First-principles data

Task: estimate the HSE06 hybrid DFT result for Pd on Ga's site in wurtzite GaN (P63mc).
Answer: shortest Pd–N separation, defect charge +2 1.96 angstrom, off-center displacement of Pd (charge state +2) 0.06 angstrom, shortest Pd–N separation, defect charge +1 1.96 angstrom, off-center displacement of Pd (charge state +1) 0.02 angstrom, shortest Pd–N separation, defect charge 0 2.08 angstrom and off-center displacement of Pd (charge state 0) 0.01 angstrom

Task: estimate the HSE06 hybrid DFT result for interstitial Pd in alpha-Si3N4 (P31c).
Answer: shortest Pd–N separation, defect charge +2 2.10 angstrom, shortest Pd–N separation, defect charge +1 2.22 angstrom, shortest Pd–N separation, defect charge 0 2.31 angstrom, shortest Pd–N separation, defect charge -2 2.33 angstrom and shortest Pd–Si separation, defect charge -4 2.35 angstrom